Calculated properties

Within r2SCAN+rVV10, a C atom (bonded to 2 H, N and C; C-N 1.46 Å, C-C 1.53 Å; one of 3 alike) of intact adsorbed Hf(NEtMe)4 on bare β-Si3N4(0001) (coverage 0.67 per nm²) (remark: the surface is metastable, as it has a lower form; partly dissociated, with a bond stretched by over 18%) is found to have a minimum C–H bond length of 1.08 Å, a longest C–H bond length of 1.11 Å and a height relative to the topmost heavy atom of the surface before adsorption of 4.3 Å.